DFT results

| compound | symmetry | system | theory | remark | result |
|---|---|---|---|---|---|
| TiW3 | Fm-3m | - | PBEsol + spin-orbit coupling | - | electron–phonon coupling constant λ 0.34; share of the total EPC constant due to the three lowest-frequency phonon branches 31 %; superconducting T_c 0.00 K; superconducting critical temperature T_c (anisotropic calculation) 0.00 K; γ (with electron-phonon mass enhancement) 10 mJ/(K² mol of formula units); Fermi-level density of states g(E_F) summed over spin 0.82 per eV per atom |
| Lu3TlC | Pm-3m | electrons | HSE06 + spin-orbit coupling | - | Seebeck coefficient (1e+18 cm⁻³ doping, 900 K) -40 uV/K; Seebeck coefficient (1e+19 cm⁻³ doping, 900 K) -43 uV/K; Seebeck coefficient (1e+20 cm⁻³ doping, 900 K) -66 uV/K; Seebeck coefficient (1e+21 cm⁻³ doping, 900 K) -67 uV/K |
| GeP3 | R-3m | - | r2SCAN meta-GGA | - | ħω_ph at 50% of cumulative ρ(77 K) 13 meV |
| CrVO4-type InPO4 | - | - | r2SCAN meta-GGA | - | relative change in cell parameter a (%) for a relative volume change of 1% 0.10; axial strain ε_b (%) at a volume strain of 1% 0.53; percent change in lattice parameter c per 1% change in volume 0.37 |
| Ag2MgTiS4 | I-4 | - | r2SCAN meta-GGA | - | hole Fröhlich parameter α_h 1.03; polaronic binding energy of a hole 41 meV; h⁺ polaron eff. mass 1.4 m_e; average LO phonon energy 39 meV |
| Ba3InRuIrO9 | P63mc | - | r2SCAN meta-GGA | - | vib. free energy (50 K) 53 meV per atom; vib. free energy (100 K) 50 meV per atom; vib. free energy (200 K) 36 meV per atom; vib. free energy (298 K) 14 meV per atom; vib. free energy (600 K) -93 meV per atom; vib. free energy (1000 K) -291 meV per atom |
| 21R-SiC | R3m | p-type conduction | HSE06 + spin-orbit coupling | - | Seebeck coefficient (1e+20 cm⁻³ doping, 600 K) 290 uV/K; Seebeck coefficient (1e+21 cm⁻³ doping, 600 K) 117 uV/K |
| SrAg2F8 | I422 | - | r2SCAN meta-GGA | signs depend on the cell's orientation | r41 (ionic) -0.85 pm/V |
| La2O2(O2) | C2/m | - | r2SCAN meta-GGA | - | average on-site force constant of La 203 N/m; average on-site force constant of O 152 N/m |
| Zr3O3N2 | Cm | calculated at 600 K | r2SCAN meta-GGA | - | lattice component of thermal conductivity (κ_l) 5.4 W m⁻¹ K⁻¹; isotopically pure κ_ph 5.4 W m⁻¹ K⁻¹; κ_L at 100 nm grain size 3.9 W m⁻¹ K⁻¹; thermal diffusivity of the lattice 2.0 mm²/s; C_V per unit volume 2.66 MJ/(m³ K); heat-capacity-weighted anharmonic linewidth-to-frequency ratio in percent 4.4 |
| GaP | P42/mnm | - | r2SCAN meta-GGA | - | rms vibrational amplitude of gallium in the c direction at 298 K 0.084 Å; root-mean-square displacement of gallium perpendicular to the c axis at 298 K 0.091 Å; rms vibrational amplitude of phosphorus in the c direction at 298 K 0.081 Å; root-mean-square displacement of phosphorus perpendicular to the c axis at 298 K 0.085 Å |
| Al6Ge5 | R-3c | - | r2SCAN meta-GGA | - | electronic part of the relative permittivity (ε_el) 27.4; ionic part of the relative permittivity 9.79; RI 5.23; Δn 0.359; sub-bandgap reflectance 0.461; electronic part of the polarisability (α_el) 47.4 Å³ per formula unit |